Compound	Space group	Functional	Mass per unit volume [g/cc]	Energy relative to competing phases [meV atom⁻¹]	N(E$_F$) [per eV per atom]
CrVF7	Cm	r2SCAN+U+rVV10	3.65	322	0.17